At the r2SCAN+rVV10 level, substitutional defect (NH)_S in an unsupported 2H-WS$_2$ monolayer (remark: a lower bound, as the guest's own compounds aren't counted; not checked against measurements) shows a formation energy when neutral (W-rich, with N from N2 gas and H from H2 gas) of -1.35 eV and a formation energy when neutral (S-rich, with N from N2 gas and H from H2 gas) of -0.08 eV.
According to HSE06 ΔSCF on r2SCAN+rVV10 geometries, a C atom (in C7H15N2, which has no bond to the surface; bonded to N and 2 C; one of 2 alike) of reacted N,N'-dimethyl-2,4-pentanediimine (enamine) (turned into C7H15N2 (with H from the slab, with no bond to the surface)) on α-cristobalite SiO$_2$(101) surface with 4.9 single silanol groups per nm² (adsorbate coverage of 0.61 per nm²) (remark: its lab check passed, but had no case like this; other products may be lower) has a core-level C 1s binding energy (from the vacuum level of the adsorbate-free surface, calibrated to one measured line) of 292.51 eV.
According to DFT-r2SCAN, a native Al interstitial ($\mathrm{Al_{i}}$) in Al$_6$Re (space group Cmcm) (remark: not checked against measurements) has a migration volume (along c) of 3.6 Å³, a Vineyard attempt frequency (along c) of 1.8 THz and a magnitude of the saddle's imaginary frequency (along c) of 2.5 THz.
At the ωB97M-V//ωB97X-D3(BJ) level, the gas-phase reaction HfI4 + Si(NH2)3 → HfI3 + SiI(NH2)3 (second reactant: a molecular model of a K centre, which is a threefold Si with an unpaired electron; surface modeled: silicon nitride) (remark: another of the model's groups binds in the highest saddle, which may lie too low) shows a Eckart tunneling factor at the highest transition state (100 °C) of 1, a Eckart tunneling factor at the highest transition state (200 °C) of 1, a Eckart tunneling factor at the highest transition state (300 °C) of 1 and a Eckart tunneling factor at the highest transition state (400 °C) of 1.
At the DFT-r2SCAN level, chlorine at the Σ13 (510)[001] symmetric tilt boundary of body-centered cubic Mo (lowest-energy interstitial site, one solute atom per 0.76 nm²) (remark: this method missed its lab check) shows a segregation energy from a substitutional site in bulk Mo (negative if bound) of -2.33 eV.
According to r2SCAN+rVV10, perovskite-type SrZrO$_3$ in which barium replaces 2 of the strontium atoms in 8 formula units (single SQS, zero stress, space group P21/m, pseudocubic axes a ≤ b ≤ c) (remark: not checked against measurements) has a lattice constant a of 4.118 Å, a lattice constant b of 4.122 Å, a lattice constant c of 4.137 Å, a volume per formula unit of 70.22 Å³, a mean bond angle at the anions that join octahedra of 159.3 degrees and a largest deviation of a cell angle from 90° of 0.1 degrees.
At the RPBE on rescaled r2SCAN geometries level, the F interstitial ($\mathrm{F_{i}}$) in AuAl$_2$ (space group Fm-3m) (p(HF) = p(H$_2$) = 1 bar, assuming no compound formation) (remark: not checked against measurements) shows a log10 of the solubility in F atoms per host atom (100 °C) of -18.6, a log10 of the solubility in F atoms per host atom (400 °C) of -11.8 and a log10 of the solubility in F atoms per host atom (800 °C) of -8.6.
At the rev-vdW-DF2 level, W in place of one Cu atom 3.5 Å below the Al-terminated θ-CuAl2(001) surface (remark: this method missed its lab check on pure metals) shows a substitution energy (W taken from solid W, Cu returned to solid Cu) of 1.96 eV.
According to DFT-HSE06, a Pt-vacancy complex ($\mathrm{Pt_{Si}}$–$\mathrm{V_{Si}}$) in diamond cubic Si (lowest-energy configuration for each charge state) has a change in formation energy at a hydrostatic volume change of -1.5% (charge -2, Fermi level at the valence band top) of -391 meV, a change in formation energy at a hydrostatic volume change of +1.5% (charge -2, Fermi level at the valence band top) of 370 meV, a change in formation energy at -2% biaxial strain in the (001) plane in the most favourable orientation (charge -2, Fermi level at the valence band top) of -871 meV, a change in formation energy at +2% biaxial strain in the (001) plane in the most favourable orientation (charge -2, Fermi level at the valence band top) of 260 meV, a change in formation energy at -1% strain under uniaxial stress along [110] in the most favourable orientation (charge -2, Fermi level at the valence band top) of -377 meV and a change in formation energy at +1% strain under uniaxial stress along [110] in the most favourable orientation (charge -2, Fermi level at the valence band top) of -11 meV.
At the r2SCAN+rVV10 level, antipolar Pbca ZrO$_2$ co-doped with 12.5% Al and 6.25% Ge on the cation sublattice and charge-compensated by 3.12% vacancies on the O sublattice (fully relaxed, single Zr$_{26}$Al$_4$Ge$_2$O$_{62}$ SQS) (remark: not checked against measurements) shows a shortest edge of the pseudocubic cell of 4.990 Å, a middle edge of the pseudocubic cell of 5.066 Å and a longest edge of the pseudocubic cell of 5.207 Å.
According to r2SCAN + Landauer transport, Σ3 (112)[1-10] symmetric tilt grain boundary of CsCl-structured RuAl with substitutional Mn on Al sites (1.15 solute atoms/nm²) (remark: this method missed its lab check on pure metals' clean boundaries; what a magnetic solute adds depends strongly on the functional; the functionals differ on the solute's moment; may not be converged) has a specific resistance of one spin channel alone (spin up) of 1.59 fΩ m² and a specific resistance of one spin channel alone (spin down) of 1.47 fΩ m².
At the ωB97M-V//ωB97X-D3(BJ) level, gaseous OsF5 (name: osmium pentafluoride) (remark: not checked against measurements) shows a vertical ionization energy of 12.02 eV, an adiabatic ionization energy of 11.30 eV, a vertical electron affinity of 3.53 eV, an adiabatic electron affinity of 4.15 eV and an anion vertical detachment energy of 5.01 eV.
According to RPBE//rev-vdW-DF2, the reaction Ta((CH3)3CNH)N* → TaN* + (CH3)3CNH* on N-terminated ε-TaN(10-11) (remark: this method puts whole depositions too far uphill) has a reaction energy (each species adsorbed separately) of -0.08 eV.
At the r2SCAN+rVV10 level, the reaction MoCl5 → MoCl4* + Cl* on amorphous WO$_3$ surface bearing 4.1 OH groups per square nanometer, a model of the native oxide on W metal (supercell area of 1.46 nm²) (remark: one patch of a glass that a learned potential made) shows a length of the new Mo-O bond in the product of 1.74 Å and a length of the new Cl-W bond in the product of 2.37 Å.
According to TASK, oxygen vacancy with incorporated hydrogen near the interface between amorphous Al$_2$O$_3$ and the amorphous InGaZnO$_4$ beneath it (1.4 Å from interface 2 on the amorphous Al$_2$O$_3$ side) (remark: one site in one model; the passivant doesn't stay bonded at the defect; includes a wider rearrangement of the stack; its depth differs with its charge; the same calculation in HSE06 missed its lab check) has a transition level above valence band of amorphous InGaZnO4 (+3/+1) of 1.78 eV.
At the one-shot HSE06 on r2SCAN+rVV10 orbitals and geometries level, a vacuum-separated ZrO$_2$ (-101) slab containing 8 cation layers and constructed from the monoclinic structure (space group P21/c) (each face losing 3 O per 35 Å² and gaining 2 F for every O lost) (remark: not checked against measurements) shows a surface energy (mean of both faces, relative to the crystal and free HF and H2O at 0 K) of -0.98 J/m2, an energy relative to the bulk monoclinic (P21/c) phase and free HF and H2O at 0 K of -270.9 meV per cation, an energy change from the bare film (per O replaced by 2 F, taking up HF and giving off H2O, negative if favorable) of -1.729 eV and a change in ionisation energy from the bare film (from the bulk band edge, mean of both faces) of 1.70 eV.
According to a collision-limit estimate on ωB97M-V//PBE0-D3(BJ), the gas-phase reaction GeCl4(PMe3) → GeCl4 + PMe3 (remark: not checked against measurements; at the collision or kT/h limit) has a log10 of an upper bound on the high-pressure rate constant in s⁻¹ (200 °C) of 13.0.
At the ωB97X-D3(BJ) level, the reactant complex of the gas-phase ligand exchange Ni(acac)2 + BH3 → NiH(acac) + BH2OC(CH3)(CHC(CH3)(O)) (triplet; acac: acetylacetonate) shows a Ni-O distance (bond that the reaction breaks) of 2.02 Å, a Ni-O Mayer bond order (bond that the reaction breaks) of 0.78, a B-H distance (bond that the reaction breaks) of 1.26 Å, a B-H Mayer bond order (bond that the reaction breaks) of 0.72, a Ni-H distance (bond that the reaction forms) of 1.80 Å and a Ni-H Mayer bond order (bond that the reaction forms) of 0.29.
At the RPBE//rev-vdW-DF2 level, the reaction SiFI2* → SiI2* + F* on Si-terminated tetragonal WSi2(112) (remark: not checked against measurements; the surface itself rearranges; a pose with a barely broken bond is lower) shows a reaction energy (each species adsorbed separately) of -0.39 eV.
According to rev-vdW-DF2, the conversion of adsorbed Mo(NH$_2$)(OH) to adsorbed Mo(H$_2$O)(NH) on Mo/N-terminated β-Mo$_2$N(001) (remark: this method puts whole depositions too far uphill; the program warned about an electronic state) has a reaction energy (each species adsorbed separately) of 1.52 eV.
At the LAK on r2SCAN geometries level, an O atom (bonded to 3 In and 1 Zn; to 3 In without the defect; 3.58 Å from the defect) at an O vacancy holding two H (charge 0; as two H on metals; the missing O was bonded to 3 In and 1 Zn; nearest metals In at 2.0 Å, In at 2.5 Å, Zn at 2.5 Å, In at 2.7 Å and In at 2.8 Å) in amorphous In-Ga-Zn-O (In:Ga:Zn = 5:1:3) (remark: such values missed their lab check; a learned potential made the glass; includes a lasting rearrangement of the glass; the sign means little, as η is near 1) shows a quadrupole coupling C_Q of ¹⁷O of 3.39 MHz.
At the scalar-relativistic r2SCAN level, the krypton–rhenium neutral-atom pair in isolation (lowest-energy state found, with respect to the isolated atoms) (remark: not checked against measurements) shows an interaction energy (0.35 Å apart) of 9190.3 eV, an interaction energy (0.4 Å apart) of 6302.1 eV, an interaction energy (0.45 Å apart) of 4448.8 eV, an interaction energy (0.5 Å apart) of 3177.4 eV, an interaction energy (0.6 Å apart) of 1665.4 eV and an interaction energy (0.7 Å apart) of 942.0 eV.
At the B2GP-PLYP-D3(BJ)//ωB97X-D3(BJ) level, gaseous HfCp2H (name: bis(cyclopentadienyl)hydridohafnium) (remark: not checked against measurements) shows a vertical ionization energy of 5.69 eV and an adiabatic ionization energy of 5.64 eV.
At the ωB97M-V//r2SCAN+rVV10 level, the reaction C2H4(g) → C2H4* (addition to dangling bonds; one C atom bonds to each site) at the two atoms of one dimer (bare Ge and bare Ge) on otherwise H-saturated Si(001)(2×1) (surface supercell of 2.36 nm²) (remark: r2SCAN+rVV10 missed its lab check on barriers) shows an activation barrier (from the adsorbed state) of 0.53 eV, a transition-state energy (relative to the separated reactants) of -0.19 eV and a reverse barrier of 1.42 eV.